First-principles data

Compound & Symmetry & Theory & Energy of formation [eV per atom] \\
\hline
NbWMo2Te8 & P-6m2 & rVV10 & -0.17 \\